{"compound": "zinc-blende Si₀.₅Ge₀.₅", "method": "GFN1-xTB (tight binding)", "E − E(P3m1) [meV per atom]": -1.41}
{"compound": "6H-SiC", "space_group": "P6₃mc, #186", "system": "initialized in the P63mc phase", "method": "PBE+D3(BJ)", "E − E(P3m1) [meV per atom]": -0.31}
{"compound": "ordered In₀.₅Al₀.₅Sb", "space_group": "P4̄m2, #115", "method": "LDA (VWN)", "remark": "doubtful: it includes the strain energy of another functional's geometry", "E − E(P3m1) [meV per atom]": -9.36}
{"compound": "rock-salt ZnS", "space_group": "Fm3̄m, #225", "method": "DFT-LDA", "remark": "doubtful: it includes the strain energy of another functional's geometry", "E − E(P3m1) [meV per atom]": 271.8}
{"compound": "AlLiO₂", "space_group": "R3m, #160", "method": "DFT (r2SCAN)", "E − E(P3m1) [meV per atom]": -167.6}
{"compound": "InAlN2", "space_group": "Pna21", "method": "DFT (PBE)", "E − E(P3m1) [meV per atom]": -109.8}
{"compound": "SnZnS₃", "space_group": "R3c, #161", "method": "LAK", "remark": "doubtful: it includes the strain energy of another functional's geometry", "E − E(P3m1) [meV per atom]": 61.33}
{"compound": "CuAu-I ordered In₀.₅Ga₀.₅As", "method": "MACE-MPA-0 (machine-learned potential)", "E − E(P3m1) [meV per atom]": -3.85}
{"compound": "SnSi₂", "space_group": "I4/mmm, #139", "method": "MACE-MPA-0 (machine-learned potential)", "E − E(P3m1) [meV per atom]": 232.0}
{"compound": "PdCo", "space_group": "R3̄m, #166", "method": "RPBE", "remark": "doubtful: it includes the strain energy of another functional's geometry", "E − E(P3m1) [meV per atom]": 36.83}
{"compound": "CuPt-ordered InGaSb2", "space_group": "R3m", "method": "WC", "E − E(P3m1) [meV per atom]": -11.83}
{"compound": "ZnCoO₂", "space_group": "R3̄m, #166", "system": "initialized in the R3̄m phase", "method": "PBE+U", "remark": "not the ground state; doubtful: it includes the strain energy of another functional's geometry", "E − E(P3m1) [meV per atom]": 90.22}
{"compound": "2H-GeC", "system": "initialized in the wurtzite phase", "method": "DFT (PBEsol)", "E − E(P3m1) [meV per atom]": 2.81}
{"compound": "Zn2SSe", "space_group": "P-4m2", "method": "DFT (PBEsol)", "E − E(P3m1) [meV per atom]": -3.66}
{"compound": "In2PAs", "space_group": "P-4m2", "method": "WC", "remark": "doubtful: it includes the strain energy of another functional's geometry", "E − E(P3m1) [meV per atom]": -6.32}
{"compound": "ordered Sn₀.₅Ge₀.₅", "space_group": "P6₃mc, #186", "method": "SevenNet-0 (machine-learned potential)", "E − E(P3m1) [meV per atom]": -17.46}
{"compound": "ScBiO₃", "space_group": "Pm3̄m, #221", "method": "SevenNet-l3i5+D3(BJ) (machine-learned potential)", "E − E(P3m1) [meV per atom]": 164.5}
{"compound": "ordered Cd₀.₅Hg₀.₅Se", "space_group": "R3m, #160", "method": "DFT (PBEsol)", "E − E(P3m1) [meV per atom]": -3.42}
{"compound": "NaSbTe₂", "space_group": "R3̄m, #166", "method": "DFT-LDA", "remark": "doubtful: it includes the strain energy of another functional's geometry", "E − E(P3m1) [meV per atom]": -178.8}
{"compound": "ordered Cd₀.₅Zn₀.₅Se", "space_group": "P4̄m2, #115", "method": "DFT (PBEsol)", "E − E(P3m1) [meV per atom]": -14.76}
{"compound": "ScY₃O₆", "space_group": "R3̄, #148", "method": "DFT (PBEsol)", "E − E(P3m1) [meV per atom]": -91.82}
{"compound": "TiTa", "space_group": "Cmmm", "method": "EAM (force field)", "E − E(P3m1) [meV per atom]": -34.74}
{"compound": "ordered CdSe₀.₅Te₀.₅", "space_group": "R3m, #160", "method": "MS2", "remark": "doubtful: it includes the strain energy of another functional's geometry", "E − E(P3m1) [meV per atom]": -1.59}
{"compound": "YScO3", "space_group": "Pnma", "method": "SevenNet-0 (machine-learned potential)", "E − E(P3m1) [meV per atom]": -95.62}
{"compound": "ordered Sc₀.₅Al₀.₅N", "space_group": "I4₁/amd, #141", "method": "MACE-MPA-0 (machine-learned potential)", "E − E(P3m1) [meV per atom]": 15.26}
{"compound": "MoC", "space_group": "P63/mmc", "method": "PET-MAD-S 1.6 (machine-learned potential)", "E − E(P3m1) [meV per atom]": -245.0}
{"compound": "AgTlSe2", "space_group": "I-42d", "method": "vdW-DF-cx", "remark": "doubtful: it includes the strain energy of another functional's geometry", "E − E(P3m1) [meV per atom]": -44.61}
{"compound": "SiSn", "space_group": "P63/mmc", "method": "DFT (PBE)", "remark": "doubtful: it includes the strain energy of another functional's geometry", "E − E(P3m1) [meV per atom]": 227.0}
{"compound": "ordered Cd₀.₅Zn₀.₅Te", "space_group": "I4̄2d, #122", "method": "DFT-LDA", "remark": "doubtful: it includes the strain energy of another functional's geometry", "E − E(P3m1) [meV per atom]": -21.99}
{"compound": "NiRu", "space_group": "R3̄m, #166", "method": "PET-OMat-S (machine-learned potential)", "E − E(P3m1) [meV per atom]": 23.15}
{"compound": "NbNaO₂", "space_group": "P6₃/mmc, #194", "method": "optB88-vdW", "remark": "doubtful: it includes the strain energy of another functional's geometry", "E − E(P3m1) [meV per atom]": -575.3}
{"compound": "orthorhombic perovskite ScLaO₃", "method": "r2SCAN+rVV10", "remark": "doubtful: it includes the strain energy of another functional's geometry", "E − E(P3m1) [meV per atom]": -237.7}